formula; symmetry; theory; magnetic moment per atom [μ_B/atom]
Ti8Sn15TeO48; Cmm2; HSE06; 0.0
Be3ScN3; P63/mmc; r²SCAN; 0.0